## V<sub>3</sub>TaP<sub>2</sub> (I4mm, tetragonal)
r2SCAN results
density of states within about 0.2 eV of the Fermi level: 0.676 states/eV per atom

## SrPbMgO2ICl (Cm)
MACE-MPA-0 (machine-learned potential) results
remark: without LO-TO splitting
highest zone-center phonon frequency: 600 cm⁻¹

## ordered MgSnP<sub>1.5</sub>As<sub>0.5</sub> (C2, monoclinic), biaxially strained by +2.25% in the (001) plane
HSE06 results
lattice constant a: 13.30 Å
lattice constant b: 6.059 Å
lattice constant c: 5.855 Å
density: 3.594 g/cm³
mean distance to the nearest neighbour: 2.553 Å
shortest distance from As to its first shell of neighbours: 2.605 Å

## Sn<sub>3</sub>TiO<sub>8</sub> (C222, orthorhombic)
PET-OMAD-S (machine-learned potential) results
shear modulus (Hill average): 42.49 GPa
Young's modulus (Hill average): 117.0 GPa
highest zone-centre vibration of the computed cell: 751.3 cm⁻¹
energy of mixing from TiO2 and SnO2 in the I41/amd structure: 27.37 meV/atom
Poisson's ratio (Hill average): 0.377
longitudinal speed of sound in a polycrystal: 6.216 km/s